Calculated properties

compound, theory, remark, energy of the segregated solute minus that at its most stable site in bulk Ru [eV]
Co diffusing along the (10-13)[1-210] STGB of hcp Ru, DFT-r2SCAN, this method missed its lab check, -0.36